Computed values

Compound, Space group, Case, Method, Result
HfTiSi4, "F222, no. 22", "magnesium substituting for titanium (Mg_Ti), 1/6 substitution", PBE, cell length a 4.944 Å; b lattice parameter 8.488 Å; lattice parameter c 8.825 Å; average nearest-neighbor distance at the 10-coordinate dopant site 2.859 Å; change in average atomic volume 1.149 %
IrCo2Ni, "P3m1, no. 156", "lithium substituting for nickel (Li_Ni), dopant: Li, 25%", PBE, cell length a 2.616 Å; lattice parameter c 8.197 Å; average nearest-neighbor distance at the 12-coordinate dopant site 2.602 Å; change in average atomic volume 0.078 %